Task: estimate the r2SCAN+rVV10 result for Sc3Ge6SbTe12 [P-1].
Answer: calculated band gap 0.74 eV

Q: What does DFT-HSE06 give for HfO₅Y₂ [P1̄, No. 2]?
A: The calculated band gap is 5.70 eV.